- SnS-type SnGeSeTe monolayer in which Ge and Se sit on the upper side and Sn and Te on the lower side, optimized after seeding polar displacements: DFT (PBEsol) (remark: not checked against measurements; another form is lower than the polar one) effective charge per metal atom averaged over the polar displacement 5.0 e
- SnS-type PbSnSSe monolayer in which Sn and Se sit on the upper side and Pb and S on the lower side, optimized after seeding polar displacements: r2SCAN meta-GGA (remark: not checked against measurements) effective charge per metal atom averaged over the polar displacement 4.6 e